According to HSE06, ordered Mg<sub>0.75</sub>Zn<sub>0.25</sub>Se [I-42m] has a calculated E<sub>g</sub>^dir of 3.294 eV. According to r2SCAN+rVV10, Sn<sub>2</sub>O<sub>3</sub> [R-3] (+2.4% biaxial strain in the (0001) plane) has a calculated E<sub>g</sub>^dir of 2.881 eV. At the DD-r2SCANH level, Mg<sub>5</sub>ZnO<sub>6</sub> [P-4m2] shows a calculated E<sub>g</sub>^dir of 5.952 eV. At the HSE06 level, ordered In<sub>0.6</sub>Al<sub>0.4</sub>As [Imm2] (on the lattice of In3Al2P5) shows a calculated E<sub>g</sub>^dir of 1.934 eV. According to r2SCANh, CaAgAs [P6<sub>3</sub>mc] has a calculated E<sub>g</sub>^dir of 0.688 eV. At the HSE06 level, Cu2YGaS4 [I-4] shows a calculated E<sub>g</sub>^dir of 2.687 eV. At the HSE12+SOC level, α-Bi<sub>2</sub>SeO<sub>5</sub> [Aem2] (-0.8% uniaxial strain along [001]) shows a calculated E<sub>g</sub>^dir of 4.121 eV. According to HSE06, KAgH2 [C2/m] has a calculated E<sub>g</sub>^dir of 2.911 eV.